{"formula": "bare ZrN(100) surface", "case": "etch step *Zr + *NH2 + HF(g) → *Zr-F + NH3(g) (HF turning NH2 into NH3; once the site has reacted with 2 HF), 1.36 nm² surface cell", "xc": "r2SCAN+rVV10", "zero-point vibrational energy correction to the barrier from the adsorbed state [eV]": -0.03, "ZPE correction to the transition-state energy (vs. separated reactants) [eV]": 0.05, "zero-point vibrational energy correction to the adsorption energy before reaction [eV]": 0.08, "zero-point correction to ΔEr, non-interacting reactants to non-interacting products [eV]": 0.02}
{"formula": "HfZrO4", "sg": "Pc", "case": "F–W defect pair (F_O–W_Hf), polar orthorhombic phase, Hf and Zr in alternate (001) planes, charge 0, spin 3/2, on the O site with 2 Hf and 1 Zr at a mean 2.11 Å, about C1 symmetry, nucleus: F with 1 W at 2.20 Å, 1 Zr at 2.28 Å, 1 Hf at 2.32 Å and 1 O at 2.52 Å, part of the defect, 2.2 Å from the atom with the most spin", "xc": "DFT-HSE06", "Voronoi atomic spin population ρ [electrons]": 0.074, "PAW-sphere p spin population of the atom [electrons]": 0.009}